Calculated properties

compound; symmetry; case; functional; remark; result
413 MAX phase Ti4AlN3; -; point defect C_N (site 1 of 2), with 16.7% carbon; r2SCAN; -; "lattice constant a 2.992 Å; lattice constant c 23.41 Å; mean distance from the doped site to its 6 nearest neighbours 2.127 Å; change in volume per atom 0.836 %"
Ta3Sn; Pm-3n; point defect Be_Sn, with 6.25% beryllium; TASK; doubtful: the k-mesh, or the interpolation on it, may be too coarse; density of states within about 0.4 eV of the Fermi level 0.866 states/eV per atom
Cs2CdNiF6; Fm-3m; -; evGW@r2SCAN; not the ground state; "calculated widest gap near the Fermi level 7.128 eV; calculated gap between filled and empty levels 7.128 eV"
UWB4; Cmmm; point defect Hf_U, 1-in-4 replacement; LDA; -; "density of states within about 0.4 eV of the Fermi level 0.693 states/eV per atom; largest spin moment on one atom 0.000 μB"
NaTl2MnCl6; I4/m; -; r2SCAN50; -; "calculated gap between filled and empty levels 4.116 eV; largest spin moment on one atom 3.979 μB"
La2Te5; P2_1/m; -; MVS; -; density of states within about 0.4 eV of the Fermi level 0.201 states/eV per atom
Hf2Co12Si7; P-6; -; r2SCAN; -; "lattice constant a 8.954 Å; lattice constant c 3.540 Å"
CaFeCoC2; I-4m2; point defect Zr_Ca, 1-in-5 replacement; PBEsol; -; substitution energy 0.4 eV
orthorhombic perovskite CaRuO3; -; (001) surface plane, 5.3 Å thin film; PBEsol; -; surface energy 1.3 J/m2
ZnTiF6; Fm-3m; neutral F vacancy, 32-atom cell; r2SCAN; -; "calculated widest gap near the Fermi level 4.433 eV; calculated gap between filled and empty levels 0.000 eV"
V3Mo3Si2; R32; (10-10) surface plane, 7.8 Å thin film; PBEsol; -; density of states within about 0.2 eV of the Fermi level 0.945 states/eV per atom
CsPbAs; R3m; (010) surface plane, 15.3 Å thin film; SG4; -; electron affinity 2.2 eV
Hf3Nb3TiC7; Cm; point defect Va_C[0] (site 5 of 7), 42-atom simulation cell; HSE06; -; density of states within about 0.4 eV of the Fermi level 0.210 states/eV per atom
Pd3Au3InSb; Pm; -; r2SCAN; -; bulk modulus 137 GPa
CsZnInP2; C2/m; (010) surface plane, 4.2 Å thin film; BEEF-vdW; -; calculated band gap 1.3 eV
Ca6LaTe8; I4/mmm; point defect Va_Te[0] (6-fold site), 30-atom simulation cell; r2SCAN; -; density of states within about 0.4 eV of the Fermi level 0.019 states/eV per atom
Ti2Pt3; Cmcm; (010) surface, 7.1 Å film; HSE06; -; density of states within about 0.2 eV of the Fermi level 0.399 states/eV per atom
BaGeAs2O8; C2/m; neutral As vacancy, 36-atom cell, from the pure elements; MACE-MPA-0 (machine-learned potential); -; formation energy 8.4 eV
Rh5CoAl4; P4/mmm; (110) surface, 6.3 Å film; PBEsol; -; surface energy 2.2 J/m2
B20 PtAl; -; point defect Mn_Pt, 1-in-16 replacement; PBEsol; -; "density of states within about 0.4 eV of the Fermi level 0.240 states/eV per atom; spin polarisation near the Fermi level -39.88 %; net spin moment of the cell 3.675 μB; largest spin moment on one atom 3.226 μB"
V2TiMoO8; Cmm2; -; PBEsol; -; "density of states within about 0.4 eV of the Fermi level 0.488 states/eV per atom; spin polarisation near the Fermi level 34.29 %; shear modulus (Hill average) 104.2 GPa; Young's modulus (Hill average) 271.0 GPa; largest spin moment on one atom 1.037 μB; Poisson's ratio (Hill average) 0.301"
VPd; Pnma; (110) surface, 9.8 Å film; PBEsol; doubtful; "mean distance to the nearest neighbour 2.510 Å; distance between the film's outermost nuclei 8.971 Å; shortest distance between two atoms 2.284 Å"
Hf3SnS8; R-3m; -; r2SCAN; -; formation energy -1.4 eV/atom
Zr2MoSi2; P4/mbm; -; HISS; -; calculated band gap 0.0 eV